When *Co(CO)3 decomposition to *Co(CO)2 + *CO over the Si-terminated (111) facet of CoSi2 already covered by 2.7 Co adatoms per nm² (1.12 nm² surface supercell) is calculated with rev-vdW-DF2, the Co-C distance in the transition state (breaking bond) is 2.11 Å, the magnitude of the transition state's imaginary frequency (rigid slab) is 139 cm-1, the net Bader charge on the adsorbate in the transition state is -0.46 e and the zero-point correction to the forward barrier is 0.01 eV.